one-shot HSE06 on r2SCAN+rVV10 orbitals and geometries predicts that a substrate-free film of 4 cation layers cut parallel to (0001) from a wurtzite-type ZnO crystal (P63mc) (2×2 cell, with 1 × (O²⁻ added on the positive face and O²⁻ taken off on the negative face) per 36 Å² cell) (remark: not checked against measurements; the k-mesh can miss a band edge) has an ionisation energy (polarization's positive face) of 6.94 eV, an ionisation energy (polarization's negative face) of 6.98 eV, an electron affinity (polarization's positive face) of 5.36 eV, an electron affinity (polarization's negative face) of 5.40 eV and a calculated band gap (counting any surface states) of 1.58 eV.
HSE06 on r2SCAN+rVV10 geometries predicts that an unsupported 8-cation-layer (001) slab cleaved from ferroelectric o-ZrO₂ (Pca21) (polar c axis, 27 Å² surface cell with 2 H₂O adsorbed per face and 1 H⁺ moved from the P+ face to the P− face) (remark: this method missed its lab check; sensitive to the arrangement of H; the k-mesh can miss a band edge) has an ionisation energy (from the bulk band edge, polarization's positive face) of 6.90 eV and an ionisation energy (from the bulk band edge, polarization's negative face) of 6.08 eV.
one-shot HSE06 on r2SCAN+rVV10 orbitals and geometries gives a freestanding Hf₀.₅Zr₀.₅O₂ membrane with (101) faces and 5 cation layers, derived from the tetragonal P42/nmc polymorph (indices in the a, b, c = 3.6, 3.6, 5.2 Å setting, Hf/Zr alternating plane by plane, after adsorption of 4 HF per side per 45 Å² cell) (remark: this method missed its lab check; it may have no barrier to the lower form; sensitive to the arrangement of H; only metastable; the k-mesh can miss a band edge) an ionisation energy (from the bulk band edge, face with the higher vacuum level) of 8.02 eV and an ionisation energy (from the bulk band edge, face with the lower vacuum level) of 7.99 eV.
r2SCAN+rVV10 gives a freestanding HfO₂ membrane with (110) faces and 6 cation layers, derived from the tetragonal P42/nmc polymorph (indexing cell: 3.6 × 3.6 × 5.2 Å, surface substitution: 3 O by 2 N, substitutions per face: 1 per 26 Å² cell) (remark: the same calculation in HSE06 missed its lab check; it may have no barrier to the lower form; only metastable; the k-mesh can miss a band edge) an ionisation energy (from the bulk band edge, mean of both faces) of 8.50 eV.